Calculated properties

formula, symmetry, case, functional, HSE06 electron DOS mass [m_0]
BiNb3O9, P21/m, carriers: electrons, "HSE06 with spin-orbit coupling where it matters, at 300 K", 1.76